CuBiSCl$_{2}$ (space group Cmcm, no. 63), under uniaxial strain of +2% in the [100] direction by DFT (LDA) (remark: doubtful) -> hole eff. mass (directional harmonic avg.) 1.032 m_0
CuFe$_{2}$Co$_{2}$Ni$_{7}$ (space group P$\bar{4}$m2, no. 115), strained +3.38% in shear between [110] and [001] by EAM (force field) -> strain energy 4.496 meV/atom, shear stress component 3.811 GPa
Fe$_{7}$Ru (space group P$\bar{6}$m2, no. 187), at 16 GPa by DFT (r2SCAN) -> density of states N(E) averaged over approximately E$_{F}$ ± 0.2 eV 1.003 states/eV per atom
TiWTe$_{4}$ (space group P$\bar{6}$m2, no. 187) by rev-vdW-DF2 -> mass density 7.767 g cm⁻³, average distance from each atom to its closest neighbor 2.763 angstrom, unit-cell edge length a 3.635 angstrom, mean bond length between the Ti site and its 6 nearest neighbours 2.769 angstrom
HfZrAs$_{2}$I$_{2}$, nanosheet by PBE0@PBE (remark: doubtful) -> ionization potential (IP) 5.1 eV
HfTe2 (space group P-3m1) by DFT (LDA) -> atomic volume 27 Å³/atom
yuanjiangite (AuSn), biaxially strained by -4.5% in the (11$\bar{2}$0) plane, cell otherwise fixed by DFT-PBEsol -> lowest ω$_{opt}$(Γ) (< 0 if imaginary) 60.27 cm-1
stage-1 RbC$_{8}$, uniaxial strain ∥ [010]: -2.25%, transverse dimensions constant by DFT-PBE -> strain energy 12.86 meV/atom, σ (uniaxial, tension positive) -13.62 GPa
YGa3 (space group Pm-3m) by DFT (r2SCAN) -> density of states N(E) averaged over approximately E$_{F}$ ± 0.2 eV 0.389 states/eV per atom
CoAgAl$_{2}$ (space group P4/mmm, no. 123) by DFT (r2SCAN) -> density of states N(E) averaged over approximately E$_{F}$ ± 0.2 eV 0.224 states/eV per atom, avg. Fermi velocity v$_{F}$ 9.092 10⁵ m/s, near-E$_{F}$ spin polarization 18.66 %, maximum site-projected spin moment 0.780 μB
Nb$_{3}$Co$_{3}$SnGeSi$_{2}$ (space group Pm, no. 6), uniaxial strain ∥ [100]: +2%, transverse dimensions constant by DFT-PBEsol -> calculated electronic band gap 0.0 eV
Cs$_{2}$SnBrI$_{5}$ (space group I4mm, no. 107), +1.2% equibiaxial strain in (001) by PET-MAD-S 1.6 (machine-learned potential) -> strain energy 0.456 meV/atom, mean in-plane stress (negative in compression) 0.135 GPa
Cs$_{2}$CuNiF$_{6}$ (space group P4/mmm, no. 123) by PBE+U -> magnetic moment per atom 0.0 Bohr magnetons per atom
Al5P2As2Sb (space group I-4m2) by GFN1-xTB (tight binding) -> elastic constant C$_{11}$ 118.7 GPa, elastic constant C$_{12}$ 33.95 GPa, elastic constant C$_{13}$ 55.78 GPa, elastic constant C$_{33}$ 94.05 GPa, elastic constant C$_{44}$ -63.46 GPa
HfTi4Se10 (space group P-3m1), +1.5% biaxial strain in the (0001) plane, other dimensions held by PBE+D3(BJ) -> calculated electronic band gap 0.0 eV
Sc2InAlO6 (space group R3), R3 order with 23% unlike pairs by DFT (LDA) -> total energy with respect to the R3 configuration with 46% unlike-atom pairs 13.32 meV/atom
wurtzite CdTe (space group P6$_{3}$mc, no. 186), biaxially strained by +1.6% in the (0001) plane, cell otherwise fixed by WC -> strain energy 5.261 meV/atom, mean in-plane stress (negative in compression) 1.408 GPa
rock-salt VC (space group Fm-3m) by DFT-PBEsol -> bulk modulus B$_{0}$ 331 GPa
VSi$_{2}$C$_{3}$ (space group P3m1, no. 156) by DFT-PBE (remark: doubtful: the average over energy may be far from the value at the Fermi level itself, and can even change the other way) -> density of states N(E) averaged over approximately E$_{F}$ ± 0.4 eV 0.270 states/eV per atom
NaLa$_{2}$FeO$_{6}$ (space group R$\bar{3}$, no. 148), -1% equibiaxial strain in (11$\bar{2}$0) by DFT-PBEsol -> magnetic moment per atom 0.3 Bohr magnetons per atom
SnBi$_{2}$Se$_{4}$ (space group Cccm, no. 66) by PET-MAD-S 1.6 (machine-learned potential) -> highest Γ-point phonon frequency of the simulation cell 160.4 cm-1, configurational energy (I$\bar{4}$m2 ordering taken as zero) -10.04 meV/atom
In2AlN3 (space group Cmc21), -0.8% biaxial strain in the (100) plane by revPBE+D3(BJ) -> hole eff. mass (directional harmonic avg.) 0.384 m_0, strain energy 1.396 meV/atom, mean in-plane stress (negative in compression) -2.016 GPa
MoW$_{3}$ (space group Ama2, no. 40) by MACE-MPA-0 (machine-learned potential) -> formation energy 0.1 eV/atom
Al$_{3}$P$_{2}$As (space group P$\bar{3}$m1, no. 164), +1% equibiaxial strain in (0001) by MACE-MPA-0 (machine-learned potential) -> atomic volume 17 Å³/atom
Ti$_{2}$Si$_{3}$C$_{5}$ (space group P3m1, no. 156), under uniaxial strain of +2.4% in the [1$\bar{1}$00] direction by DFT-PBE -> unit-cell edge length a 3.234 angstrom, lattice constant c 13.12 angstrom, mass density 3.404 g cm⁻³, average distance from each atom to its closest neighbor 1.934 angstrom, shortest center-to-vertex distance in the C coordination polyhedron 1.867 angstrom, longest C–X distance (X = first-shell neighbor) 2.099 angstrom
ZrWGe (space group Ima2) by PET-OMAD-S (machine-learned potential) -> lowest ω$_{opt}$(Γ) (< 0 if imaginary) 86.00 cm-1
Hf2ZrGeSi2N8 (space group C2) by HSE06@PBE -> calculated smallest valence-to-conduction band gap at the same k-point 3.071 eV
GeTiO4 (space group P-421m) by RPBE -> calculated smallest valence-to-conduction band gap at the same k-point 1.613 eV
HfNbSi$_{4}$ (space group F222, no. 22) by PET-OMAD-S (machine-learned potential) -> formation energy -0.6 eV/atom
VTa$_{2}$NbN$_{4}$ (space group P3m1, no. 156), at 6 GPa by PET-OMAD-S (machine-learned potential) -> atomic volume 12 Å³/atom
RuAl (space group P$\bar{6}$m2, no. 187), lattice fixed to that of CoAl by DFT (LDA) -> density of states N(E) averaged over approximately E$_{F}$ ± 0.2 eV 0.480 states/eV per atom, avg. Fermi velocity v$_{F}$ 6.650 10⁵ m/s
Ta$_{2}$O$_{5}$ (space group Cmmm, no. 65), -0.5% equibiaxial strain in (010) by DFT (LDA) -> hole eff. mass (directional harmonic avg.) 2.071 m_0, strain energy 1.314 meV/atom, mean in-plane stress (negative in compression) -2.781 GPa